Simulation summary

| compound | case | functional | remark | C 1s core-level shift (CLS) vs. gas-phase TEMAZ C bonded to 2 H, N and C [eV] |
|---|---|---|---|---|
| amorphous SiO2 with 4.1 OH groups/nm² | C atom (in C6H16N2Zr; bonded to 2 H, N and C; one of 2 alike) of the adsorbed product of the step O-H* + O-Zr(NEtMe)3* → (O)2Zr(NEtMe)2* + HNEtMe (earlier: Zr(NEtMe)4 binds at O-H and loses NEtMe as HNEtMe), θ = 0.69 nm⁻² | PBEsol ΔSCF on r²SCAN+rVV10 geometries | not checked against measurements; one small patch, and a learned potential made the glass; the surface is metastable, as it has a lower form; the product may have lower forms | 0.19 |